Computed values

According to HSE06+D3(BJ), Bi7SbO4S8 (space group #107) has an optical transition energy (median) of 3.732 eV.
According to r2SCAN+rVV10, magnesium boron nitride (space group #123) has an optical transition energy (median) of 7.746 eV.